Relaxed structures from a DFT study of the aqueous cleavage of the Ta-N bond of TaO(OH)2-NHTaO(OH)2 (a cluster model of the oxidised surface of a nitride of Ta) by OH⁻; 3 further explicit waters, hydrolysis

They can include metastable forms and fragments. Learned potentials proposed many of the starting structures.

The products' complex (12 H, 1 N, 10 O and 2 Ta atoms, charge -1, singlet), relaxed in B3LYP-D4 in a continuum of water:
25
pbc="F F F"
O 1.441 0.423 -0.224
Ta 0.075 1.071 -1.43
O 1.026 2.668 -2.034
O -0.965 1.901 -0.031
N 1.406 0.087 -3.11
Ta -0.567 -0.738 2.789
O -2.135 -1.449 3.818
O 0.424 -0.783 4.511
O 1.205 -1.218 1.89
O -0.798 1.018 2.513
O -1.361 -1.601 1.209
O -1.289 1.363 -2.855
O -0.682 -0.799 -1.315
H 1.431 2.89 -2.883
H 2.4 0.307 -2.996
H 1.329 -0.933 -3.1
H 0.797 -1.595 4.885
H 1.985 -1.06 2.442
H -1.1 -1.323 0.295
H -2.936 -1.645 3.31
H 1.147 0.391 -4.052
H 1.393 -0.238 0.518
H -1.985 0.747 -3.12
H -1.344 -1.101 -1.952
H -0.897 1.617 0.921

The reactants' complex (12 H, 1 N, 10 O and 2 Ta atoms, charge -1, singlet), relaxed in B3LYP-D4 in a continuum of water:
25
pbc="F F F"
O -0.205 1.682 -2.22
Ta -0.24 2.203 -0.3
O 0.163 1.905 1.668
O 1.875 1.081 -0.373
N -1.21 0.191 -0.048
Ta -0.344 -1.832 0.474
O 0.49 -3.542 1.052
O -2.007 -2.377 1.358
O 1.294 -1.431 -0.651
O -1.179 -2.389 -1.25
O 0.374 -0.773 1.93
O 1.013 3.754 -0.479
O -1.736 3.158 -0.235
H 0.344 0.22 1.948
H -1.811 0.057 -0.865
H -1.863 0.358 0.725
H -2.736 -2.864 0.949
H 1.369 -1.779 -1.551
H -0.96 -1.976 -2.096
H -0.484 2.278 2.285
H 1.418 -3.707 0.83
H 0.348 0.947 -2.522
H 1.959 3.571 -0.572
H 2.383 1.173 0.447
H 1.744 0.091 -0.503
